At the WC level, orthorhombic TiVO4 (space group #63) (remark: doubtful: it includes the strain energy of another functional's geometry) shows a formation energy per atom of -2.6 eV/atom.
At the LDA level, a free-standing 2D crystal of SnPt2S2Te3Se shows a formation energy per atom of -0.3 eV/atom.
According to r²SCAN, trigonal CoCuSn2 (space group #164) has a formation energy per atom of 0.1 eV/atom.
According to MACE-MPA-0 (machine-learned potential), Y2SSe2 (space group P-6m2) has a formation energy per atom of -1.7 eV/atom.
At the PET-MAD-S 1.6 (machine-learned potential) level, a free-standing 2D crystal of monoclinic TaMoS4 (space group #8) (1 ML) (remark: doubtful: it includes the strain energy of another functional's geometry) shows a formation energy per atom of -1.1 eV/atom.
At the PBE level, Pb4SnSe5 (space group R-3m) (remark: doubtful: it includes the strain energy of another functional's geometry) shows a formation energy per atom of -0.5 eV/atom.
According to r²SCAN, orthorhombic VTaO4 (space group #51) (remark: doubtful: it includes the strain energy of another functional's geometry) has a formation energy per atom of -2.8 eV/atom.
According to MACE-MPA-0 (machine-learned potential), tetragonal Y2ScInN4 (space group #119) has a formation energy per atom of -1.2 eV/atom.
According to LDA, TiMo3S8 (space group P-6m2) (remark: doubtful: it includes the strain energy of another functional's geometry) has a formation energy per atom of -1.1 eV/atom.
According to PBEsol, orthorhombic ordered AlP0.25Sb0.75 (space group #38) has a formation energy per atom of -0.2 eV/atom.
At the PET-OMat-S (machine-learned potential) level, trigonal Cd4Hg2S3Se3 (space group #156) shows a formation energy per atom of -0.5 eV/atom.
According to LDA, a sheet of HfTaSe4 (space group P2/m) (1 layer) (remark: doubtful: it includes the strain energy of another functional's geometry) has a formation energy per atom of -1.0 eV/atom.
According to PET-OMat-S (machine-learned potential), chalcopyrite AgInS2 (space group I-42d) has a formation energy per atom of -0.4 eV/atom.
At the LDA level, Re2B (space group I4/mcm) shows a formation energy per atom of -0.2 eV/atom.
According to PBE, tetragonal Hf2Ti2VN5 (space group #107) (remark: doubtful: it includes the strain energy of another functional's geometry) has a formation energy per atom of -1.7 eV/atom.
According to LDA, cubic Ni2AuSn (space group #225) (remark: doubtful: it includes the strain energy of another functional's geometry) has a formation energy per atom of -0.1 eV/atom.
According to MACE-MPA-0 (machine-learned potential), tetragonal ordered Sr0.5Ca0.5Te (space group #123) has a formation energy per atom of -1.7 eV/atom.
At the PBEsol level, Ga2CO (space group R3m) shows a formation energy per atom of -0.5 eV/atom.
According to PET-OMat-S (machine-learned potential), a free-standing 2D crystal of rhombohedral Sb2SeTe2 (space group #160) (1 ML) (remark: doubtful: it includes the strain energy of another functional's geometry) has a formation energy per atom of -0.1 eV/atom.
According to PBEsol, monoclinic Ge2SiN4 (space group #11) (remark: doubtful) has a formation energy per atom of -0.5 eV/atom.
At the PBE+D3(BJ) level, Hf2Se3Te (space group P-3m1) shows a formation energy per atom of -1.2 eV/atom.
According to PBEsol, θ-Al2Cu (space group I4/mcm) has a formation energy per atom of -0.2 eV/atom. In experiments on Al2Cu (I4/mcm), the formation enthalpy is -40.2 kJ/mol (θ).
At the LDA level, a free-standing 2D crystal of monoclinic Bi4Sb2Te9 (space group #12) (1 ML) (remark: doubtful: it includes the strain energy of another functional's geometry) shows a formation energy per atom of -0.1 eV/atom.
According to PBEsol, Ca2N (space group R-3m) has a formation energy per atom of -0.9 eV/atom.